the gas-phase reaction SnMe3(NHEt) → SnMe3(NH2) + C2H4 | transition-state theory on ωB97M(2)//PBE0-D3(BJ) (remark: not checked against measurements) | log10 of the high-pressure rate constant in s⁻¹ (200 °C): -15.6 | log10 of the high-pressure rate constant in s⁻¹ (300 °C): -10.6 | log10 of the high-pressure rate constant in s⁻¹ (400 °C): -7.1
gas-phase reaction BMe2(OtBu) → BMe2(OH) + Me2C=CH2 | transition-state theory on ωB97M-V//PBE0-D3(BJ) (remark: not checked against measurements) | log10 of the high-pressure rate constant in s⁻¹ (200 °C): -11.4 | log10 of the high-pressure rate constant in s⁻¹ (300 °C): -6.9 | log10 of the high-pressure rate constant in s⁻¹ (400 °C): -3.8